DFT results

r²SCAN ΔSCF gives a Ta atom (bonded to 5 N at 2.04 to 2.31 Å; 2.0 Å from the defect's centre; in the electrode's outer plane) at an O vacancy (2.0 Å into the amorphous Al2O3 from the electrode's outer plane) in a stack of amorphous Al2O3 between TaN(001) electrodes with 4.8 more O per nm² (remark: atoms' shifts narrowly missed their lab check; one small model of the interface; the stack has a lower, rebuilt form; a lower structure may be missing) a Ta 4f chemical shift relative to the same atom in the absence of the defect of -0.73 eV.
LAK ΔSCF on r²SCAN geometries gives a Ta atom (bonded to 6 O at 1.90 to 2.15 Å and 1 N at 2.81 Å; 2.7 Å into the amorphous Ta2O5 from the electrode's outer plane) in a stack of amorphous Ta2O5 between TiN(001) electrodes with 5.2 more O per nm² (remark: atoms' shifts narrowly missed their lab check; one small model of the interface; the shift's zero is unsure by a few tenths of an eV) a ΔEB(Ta 4f) relative to the a-Ta2O5 average taken 3–5.5 Å from the metal electrode of -0.17 eV.
HSE06 ΔSCF on r²SCAN geometries predicts that the point defect Ta(i) in α-Al2O3 [R-3c] (charge +3, atom: Ta with 6 O at 1.90 to 2.31 Å, part of the defect) (remark: such values missed their lab check, which had only other elements; the frozen core may make Ta's shifts 10 to 20% too large) has a Ta 4f core-level binding energy shift relative to substitutional Ta on the Al site in charge state +2 of -2.62 eV.